Computed values

crystal, symmetry, system, functional, remark, result
Ge (germanium), -, "(As_Ge + Vac_Ge) complex, at the measured lattice, charge 0, spin 1/2, about Cs symmetry, nucleus: Ge with 4 Ge at 2.44 to 2.48 Å, 2.48 Å from the atom with the most spin, mean of 2 alike", PBEsol on HSE06 geometries, probably depends on the cell's size; sensitive to the k-mesh, net spin within the atom's Voronoi cell 0.037 electrons
InP (indium phosphide), -, "(N_P + S_P) complex, charge +1, Cs symmetry, local vibrational mode: the 2nd highest of 3", r2SCAN meta-GGA, -, kinetic energy distribution (KED) fraction for the N atom in the defect 0.94; vibration angle of the defect's N atom from a ⟨110⟩ direction 0 °
amorphous Ni₆₀Nb₄₀ with one Ni atom replaced by In, -, mean of the per-site values, r2SCAN meta-GGA, a learned potential made the glass, electrons lost by In according to Bader charge analysis -0.15 e; Bader volume of In 17.5 Å^3; on-site magnetic moment of In 0 Bohr magnetons; nearest-neighbor distance of In 2.50 Å
C, Fd-3m, "Pt on C's site, net spin 0 μB at charge +2 and 1 μB at charge +1", HISS, such values missed their lab check, free-to-bound emission linewidth at 0 K (electron capture in charge state +2) 0.22 eV; emission FWHM at 0 K for hole capture in charge state +1 0.22 eV
wurtzite AlN, P63mc, "Se on N's site, charge 0, spin 1/2, about Cs symmetry, nucleus: Al with 4 N at 1.86 to 1.90 Å, 4.96 Å from the atom with the most spin, mean of 2 alike", HSE06 hybrid DFT, -, net spin within the atom's Voronoi cell 0.011 electrons; PAW-sphere s spin population of the atom 0.004 electrons; PAW-sphere p spin population of the atom 0.003 electrons; integrated d spin density inside the atomic PAW sphere 0.001 electrons
Zr-doped Mo(100) (one substitutional Zr in the topmost layer), -, -, rev-vdW-DF2, -, z(Zr) − z(top atoms of clean surface) 0.35 Å; distance of Zr from the ideal lattice position 0.41 Å; r(Zr–nearest Mo) 2.86 Å; atoms-in-molecules (AIM) charge of zirconium 0.93 e; maximal displacement magnitude among host atoms 0.11 Å
"HCl-modified α-quartz SiO₂(0001) (initially bare, siloxane-bridged, 0.7 HCl/nm²)", -, "recoil ejection of Cl from the surface, single trajectory, topmost Cl bonded to 1 surface Si atom and given 6.191 eV of kinetic energy along the outward normal, 1.44 nm² supercell, T = 0 K", r2SCAN molecular dynamics, -, restoring force on Cl at 10.3 fs 3.60 eV/Å; restoring force on Cl at 20.8 fs 3.14 eV/Å; restoring force on Cl at 34.3 fs 2.40 eV/Å; restoring force on Cl at 52.3 fs 1.04 eV/Å; restoring force on Cl at 76.3 fs 0.55 eV/Å; restoring force on Cl at 104.8 fs 0.23 eV/Å
anatase titanium dioxide, -, "Sc_Ti, net magnetization 1 μB (q = 0), 0 μB (q = -1)", HSE06 + one-dimensional multiphonon theory, "the same atoms are lower as another defect; other routes probably dominate; such values missed their lab check badly, and real capture can be far faster", "direct multiphonon-emission cross section for conduction-band electron capture at room temperature, q = 0 3.1e-23 cm²; direct multiphonon-emission cross section for conduction-band electron capture at 150 K, q = 0 8.2e-24 cm²; direct multiphonon-emission cross section for conduction-band electron capture at 450 K, q = 0 1.2e-22 cm²; direct multiphonon electron capture coefficient at room temperature for the defect in charge state 0 3.9e-16 cm³/s; activation energy of the electron capture cross-section near 300 K, charge state 0 0.08 eV"
wurtzite Al₀.₆₇Sc₀.₃₃N(0001) thin-film capacitor with its top and bottom Mo(110) electrodes shorted together, -, "8 cation planes thick, ordered alloy with zigzag chains of the rarer cation, bcc Mo strained to fit the film, abrupt single-domain model, polarized from bottom to top, with one N vacancy in the layer of cation plane 6 from the bottom, one per 83 Å², neutral cell", r2SCAN+rVV10, not checked against measurements, relaxed vacancy–Sc nearest-neighbor distance 2.09 Å; relaxed vacancy–N nearest-neighbor distance 2.95 Å; relaxed vacancy–Al nearest-neighbor distance 1.91 Å
dissociation of adsorbed CH₃N(CH₂)CH₂ into adsorbed CH₂N(CH₂)CH₂ and H on Pt(111), -, -, harmonic transition-state theory on optB88-vdW//rev-vdW-DF2, the same calculation in rev-vdW-DF2 missed its lab check on barriers, "log10(k_f/s⁻¹) at 200 °C 7.0; log10(k_f/s⁻¹) at 300 °C 8.1; log10(k_f/s⁻¹) at 400 °C 8.9; log10 of the reverse rate constant in s⁻¹ at 300 °C, per site at unit coverages 4.5"
"amorphous multicomponent oxide with In, Ga and Zn cations in a mole ratio of 2:3:1", -, "O atom (bonded to 2 Ga and 1 Zn; to 2 Ga and 2 Zn without the defect; 2.71 Å from the defect) at interstitial H (charge -1; as H on metal; nearest metals Ga at 1.7 Å, Zn at 1.8 Å, Ga at 2.7 Å, Ga at 3.1 Å and In at 3.2 Å)", HSE06 on r2SCAN geometries, such values missed their lab check; a learned potential made the glass; usually not the lowest form at this charge, ¹⁷O quadrupolar coupling constant C_Q 4.99 MHz
porous OSG (SiCOH) network of composition Si₂₇C₁₈O₄₅H₅₄ with three Si atoms for every two methyl groups, -, "reaction Si-CH3 + CH3OH → Si-OCH3 + CH4 of one molecule with one Si-CH3 bond, one representative 1.84 Å Si–C bond, first shell of attacked Si: 3 O + 1 C, of leaving C: 3 H + 1 Si at 109°, 111° and 112° from the bond, values for the reacted structure", r2SCAN+rVV10, the glass is a bond-switching model, Si–O_mol distance at the attacked Si 1.62 Å
"initially bare monoclinic ZrO2(-111), then modified (O replaced by 2 F: 10.5 per nm²)", -, "recoil ejection of ZrF from the surface, kick along the outward normal to the group ZrF as a whole with ligands that it shared with its neighbours, which has 3 Zr-O, 4 Zr-F and 1 F-Zr bonds to the surface and whose Zr lies 4.33 Å below the highest atom, 1.33 nm² cell at 0 K, one trajectory after a recoil of 19.78 eV, the departing fragment being the kicked atoms with any ligands that hung on them, less any that have broken away", r2SCAN molecular dynamics, "may be off, as the trajectory didn't conserve energy well", peak retarding force on the leaving fragment 7.82 eV/Å; rise of the departing fragment at the maximum attractive force 0.70 Å
amorphous Ga₂O₃, -, "Ga atom (bonded to 4 O and 1 H; to 5 O without the defect; 2.08 Å from the defect) at an O vacancy holding one H (charge +1; as H on metal; the missing O was bonded to 3 Ga; nearest metals Ga at 1.9 Å, Ga at 2.1 Å, Ga at 2.1 Å, Ga at 3.0 Å and Ga at 3.2 Å)", LAK on r2SCAN geometries, such values missed their lab check; a learned potential made the glass, quadrupole interaction constant C_Q of the ⁷¹Ga nucleus -19.6 MHz
an Al vacancy near the interface of pseudomorphic Al0.5Ga0.5N on GaN(0001), -, "4.1 Å into the Al0.5Ga0.5N from interface 1, the Ga face, (0001), of GaN against Al0.5Ga0.5N, at a site bonded to 4 N, Fermi level at the VBM of GaN, against fcc Al", r2SCAN meta-GGA, one site in one model; a broken-symmetry spin state; not checked against measurements, ΔH_f (q = +1) 9.30 eV
AlAs (aluminum arsenide), -, "(Hᵢ + Hᵢ) complex, charge 0, nearly D2d symmetry, local vibrational mode: the 2nd highest of 3, mainly a rattling of the whole H2 molecule, 2-fold degenerate", HSE06 at r2SCAN's lattice, -, vibrational wavenumber in the harmonic approximation using a cell with 64 sites and a single k point 731 cm⁻¹